We ran r2SCAN meta-GGA on Pd3Se (space group Cmcm, no. 63) and found that its bulk modulus is 112 GPa.